Within DFT-PBEsol, ordered Sr3As1.5P0.5 (Cm) is found to have an energy of formation of -1.08 eV per atom.

Within vdW-DF-cx, Sc2Ir11AuIn2 (I4/mmm) (remark: doubtful: it includes the strain energy of another functional's geometry) is found to have an energy of formation of -0.22 eV per atom.

ordered In0.75Ga0.25Sb (P4/mmm) was studied in PET-MAD-S 1.6 (machine-learned potential), where its energy of formation equals 0.00 eV per atom.

Within optB88-vdW, TaI3Br (C2/m) (remark: doubtful: it includes the strain energy of another functional's geometry) is found to have an energy of formation of -0.93 eV per atom.

Within DFT-PBEsol, TaAl2 (Fddd) is found to have an energy of formation of -0.07 eV per atom.

Within DFT-r2SCAN, Hf2ZrSnO8 (I-42m) is found to have an energy of formation of -3.34 eV per atom.

Within BEEF-vdW, RaPdCl6 (R-3m) is found to have an energy of formation of -1.30 eV per atom.

KClF6 (R-3m) was studied in SCAN (remark: doubtful: it includes the strain energy of another functional's geometry), where its energy of formation equals -1.29 eV per atom.

CuGa2S4 (P-3m1) was studied in r2SCAN-L (remark: doubtful: it includes the strain energy of another functional's geometry), where its energy of formation equals -0.60 eV per atom.

HfCuGa (P-62m) was studied in DFT-r2SCAN, where its energy of formation equals -0.43 eV per atom.

Within rSCAN, Sr2PdH4 (I4/mmm) is found to have an energy of formation of -0.63 eV per atom.

Within DFT-r2SCAN, MnCo2Ni4Pt (Fmm2) is found to have an energy of formation of -0.13 eV per atom.

Within MACE-MPA-0 (machine-learned potential), Pt2AgAuGa4 (Pm) is found to have an energy of formation of -0.41 eV per atom.

LiCuAlGaSe4 (Ama2) was studied in DFT-PBEsol, where its energy of formation equals -0.73 eV per atom.

Within DFT-HSE06, Pb4Mg2Se5Te (P-3m1) is found to have an energy of formation of -0.78 eV per atom.

Within DFT-PBEsol, TiCoNiCu (Pmmm) is found to have an energy of formation of -0.32 eV per atom.

Within BLYP, TaAg (P4/nmm) is found to have an energy of formation of 0.27 eV per atom.

Within rev-vdW-DF2, Ni2S2ClI (Pmm2) is found to have an energy of formation of -0.50 eV per atom.

Within DFT (LDA), KBaAgHfS4 (P-42c) (remark: doubtful: it includes the strain energy of another functional's geometry) is found to have an energy of formation of -1.34 eV per atom.

Nb2CS2 (R-3m) was studied in vdW-DF-cx (remark: doubtful: it includes the strain energy of another functional's geometry), where its energy of formation equals -1.17 eV per atom.

C12H18Cd2Cl4N6Se2 (P-1) was studied in rVV10, where its energy of formation equals -0.25 eV per atom.

Be2HgSSe2 (Cmc21) was studied in DFT-r2SCAN, where its energy of formation equals -0.73 eV per atom.

Within GAM, RuNi3Co2 (P3m1) (remark: doubtful: it includes the strain energy of another functional's geometry) is found to have an energy of formation of 0.12 eV per atom.

BaPd2Cd (Pmmn) was studied in AM05 (remark: doubtful: it includes the strain energy of another functional's geometry), where its energy of formation equals -0.44 eV per atom.

Within DFT-HSE06, ZrSnS2Se2 (C2/m) (remark: doubtful: it includes the strain energy of another functional's geometry) is found to have an energy of formation of -0.94 eV per atom.

Sn7SSe5Te (R3m) was studied in PET-OMAD-S (machine-learned potential), where its energy of formation equals -0.42 eV per atom.

Within DFT-PBEsol, Ti3Mo2Cu (P-3m1) is found to have an energy of formation of -0.08 eV per atom.

Within PET-OMAD-S+D3(BJ) (machine-learned potential), PbCd2ZnSe4 (P1) is found to have an energy of formation of -0.43 eV per atom.

Within DFT-PBEsol, AgAlS2 (silver aluminum sulfide) (Pna21) is found to have an energy of formation of -0.77 eV per atom.

MnCu2 (P21/m) was studied in BEEF-vdW (remark: doubtful: it includes the strain energy of another functional's geometry), where its energy of formation equals 0.08 eV per atom.

Within DFT-HSE06, AgIn6Sn (P4/mmm) is found to have an energy of formation of 0.04 eV per atom.

Within DFT-PBEsol, Co2Si (dicobalt silicide) (P63/mmc) is found to have an energy of formation of -0.47 eV per atom. In the lab, Co2Si (Co2Si type, orthorhombic, Pnma) shows a formation enthalpy of -27.6 kcal/mol.